First-principles data

Crystal; Symmetry; Theory; Result
CsFe2Se3; Cmcm; r2SCAN + spin-orbit coupling; "orbital magnetic moment of iron with spins along [1 0.03 0] 0.058 μB; orbital magnetic moment of iron with spins along [−0.04 1 0] 0.056 μB"
orthorhombic HfPdAg; Cmcm, No. 63; r²SCAN; "Re(ε) at 633 nm 10; optical dielectric constant (imaginary part, 633 nm) 13"
tetragonal Sc2HfIr9; P4/mmm, No. 123; r²SCAN; density of states at the Fermi level 1.04 per eV per atom
rhombohedral MnTi3(PO4)6; R3, No. 146; r2SCAN+U; "average QTAIM charge of Mn 2.16 e; average QTAIM charge of Ti 2.52 e; average QTAIM charge of P 3.91 e; average QTAIM charge of O -1.38 e"
monoclinic Ni5O4(AsO4)2; C2, No. 5; r2SCAN+U shifted to the HSE06 gap; "refractive index extrapolated to infinite wavelength 2.52; electronic contribution to the dielectric constant 6.34; index of refraction n for 589 nm light 2.29; Δn (long-wavelength limit) 0.589; double refraction for 589 nm light 0.442; direct absorption onset at α = 1 μm⁻¹ 1.58 eV"
cubic VFe2Zn; Fm-3m, No. 225; r²SCAN; "average QTAIM charge of V 0.80 e; average QTAIM charge of Fe -0.28 e; average QTAIM charge of Zn -0.25 e"
CrCo3Ni12; P4/mmm; r²SCAN; "magnetisation μ_0M 1.15 T; spin polarisation P(E_F) -33 %"
orthorhombic V5In; Cmmm, No. 65; r2SCAN + spin-orbit coupling; "magnetocrystalline anisotropy coefficient 0.14 MJ/m³; magnetocrystalline anisotropy (MCA) 0.027 meV per magnetic atom"